Calculated properties

At the r²SCAN+rVV10 with HSE06 band edges level, the orthorhombic PdSi(111)/cubic AlSb(110) interface (remark: this method failed a lab check: a barrier's change between two metals on one substrate) shows an electron barrier height of 1.03 eV and a hole barrier height of 0.527 eV. According to r²SCAN+rVV10 with HSE06 band edges, the tetragonal TaMoN(001)/hexagonal CdS(11-20) interface (remark: this method failed a lab check: a barrier's change between two metals on one substrate) has an electron barrier height of 0.285 eV and a hole barrier height of 1.91 eV. At the r²SCAN with HSE06 band edges level, a film of NbSi2 on CdS(0001) (remark: this method failed a lab check: a barrier's change between two contacts on one III–V crystal; this method failed a lab check: a barrier's change between two nitrides or other such compounds on Si or Ge) shows an electron barrier height of -0.177 eV and a hole barrier height of 2.34 eV. According to r²SCAN+rVV10 with HSE06 band edges, R-3m Pt3Te4(0001) on Fm-3m Rb2PbCl6(111) (remark: this method failed a lab check: a barrier's change between two metals on one substrate) has an electron barrier height of 0.155 eV and a hole barrier height of 2.12 eV.